[r²SCAN] AsGaInP in P-4m2 (remark: without LO-TO splitting): top zone-centre optical mode = 347 1/cm
[r²SCAN] Ca2NaOSb in P4/mmm: hole conductivity effective mass (directional harmonic mean) = 0.191 m0